HSE06 run on tristrontium diarsenide in P-3m1, trigonal (remark: doubtful: it relaxed to a cell whose proportions differ from the given one's by over 8%) finished: theoretical band gap = 1.7 eV
optB88-vdW run on Pd3 S4 Se1 Te1 in R3, rhombohedral finished: theoretical band gap = 0.0 eV